strontium phosphide (P-3m1), point defect V_Sr⁰ (12-fold site), 30 atoms per supercell; DFT (PBEsol) (remark: doubtful: the moment doesn't fit the electron count, so bands are partly filled on this k-mesh); net spin moment of the cell 1.219 μB; largest spin moment on one atom 0.083 μB
LiHZnCO4 (Pmn2_1), point defect P_O (site 3 of 4), 1 of 16 replaced; DFT (PBEsol); net spin moment of the cell 1 μB; largest spin moment on one atom 0.248 μB
Ba2LaNbO6 (I4/m), point defect V_O⁰ (6-fold site), 40 atoms per supercell; HSE06 hybrid DFT (remark: doubtful); net spin moment of the cell 2 μB
ordered In0.5Ga0.5P (R-3m), point defect Hg_In, 1 of 8 replaced; DFT (PBEsol) (remark: doubtful: the moment doesn't fit the electron count, so bands are partly filled on this k-mesh); net spin moment of the cell 0.554 μB; largest spin moment on one atom 0.050 μB
Cs3MnO3 (P1), Ba substituting for Cs (5-fold site), 1 in 12; DFT (PBEsol) (remark: doubtful: the moment doesn't fit the electron count, so bands are partly filled on this k-mesh); net spin moment of the cell 0.890 μB; largest spin moment on one atom 2.977 μB
LiB6C (Amm2), neutral B vacancy (site 3 of 5), 64-atom cell; MS-B86bl (remark: doubtful); net spin moment of the cell 0.333 μB; largest spin moment on one atom 0.031 μB
LiRbSe2Zn (I-4m2), point defect V_Zn⁰, 25 atoms per supercell; r2SCAN meta-GGA; net spin moment of the cell 2 μB; largest spin moment on one atom 0.168 μB
Ba3O6V (Cmc2_1), point defect Cs_Ba (7-fold site), 8.33% Cs-doped; HSE06 hybrid DFT (remark: doubtful: the cells may differ in a second way, such as a distortion that only some of them made, so their differences needn't come from the stated change); net spin moment of the cell 1 μB